DFT results

Task: estimate the a dielectric-dependent hybrid+SOC result for PbHfO3/SrZrO3 on PbHfO3(001) (remark: this method failed a lab check: barrier for electrons).
Answer: CBO (SrZrO₃ relative to PbHfO₃) 1.222 eV

Q: What does r2SCAN give for the interface between largely disordered CdPt and a-ZrO₂, with 4.5 O/nm² at the interface (remark: a learned potential made the glass; this method failed its lab check)?
A: The Φm,eff is 5.231 eV.

Task: estimate the r2SCAN+rVV10 result for a lead(001) coating on polar orthorhombic hafnia-type hafnium oxide (100) (remark: this method failed a lab check: a work of adhesion's change between two substrates).
Answer: interface separation energy 0.38 J m-2, work of adhesion (limited to the metal's work of cohesion) 0.38 J m-2 and angle of contact 101 °

Q: What does r2SCAN+rVV10 give for Fd3̄m carbon(100) deposited on P4₂/nmc zirconia(001)?
A: The work of separation per unit area is 2.91 J m-2, the shortest nearest-neighbor distance across the interface is 1.42 Å and the dipole-induced potential shift at the interface is 1.27 eV.

Q: What does r2SCAN+rVV10 give for a scandium(0001) coating on calcium fluoride (110) (remark: this method failed a lab check: a work of adhesion's change between two substrates)?
A: The interface separation energy is 0.97 J m-2, the work of adhesion (limited to the metal's work of cohesion) is 0.97 J m-2 and the angle of contact is 111 °.

Q: What does r2SCAN+rVV10 with HSE06 band edges give for P63/mmc Ti2AlN(0001) on P-3m1 Pd3P2S8(0001) (remark: this method failed a lab check: a barrier's change between two metals on one substrate)?
A: The n-SBH is 0.99 eV and the p-SBH is 1.53 eV.

Q: What does r2SCAN with HSE06 band edges give for the Ti₃Ga/4H-SiC(0001̄) interface (remark: this method failed its lab check)?
A: The n-SBH is 0.67 eV and the p-SBH is 2.47 eV.

Q: What does r2SCAN+rVV10 give for BL BaSb₂F₁₂?
A: The separation energy per unit area is 0.277 J m-2, the interfacial shear stiffness is 26.0 GPa/nm and the vdW gap between facing atomic planes is 0.731 Å.

Task: estimate the r2SCAN+rVV10 result for Pbcn dimolybdenum carbide (010) deposited on P6/mmm tantalum diboride (0001).
Answer: work of separation per unit area 5.34 J m-2, shortest nearest-neighbor distance across the interface 2.13 Å and contact potential difference -0.44 eV

Task: estimate the r2SCAN+rVV10 result for C2/c Y2SiO5(11-1) on Im-3m Mo(110) (remark: this method missed its lab check).
Answer: film electronic permittivity (out-of-plane) 3.33

Task: estimate the r2SCAN with HSE06 band edges result for the interface between crystalline Ta₃HfC₄ and a-ZrO₂, with 7 O/nm² at the interface (remark: a learned potential made the glass; doubtful).
Answer: p-SBH 4.124 eV

Task: estimate the dielectric-dependent PBE0 result for the a-Sc₀.₈La₀.₂O₁.₅/gallium nitride interface (remark: a learned potential made the glass).
Answer: theoretical Eg of the dielectric 5.833 eV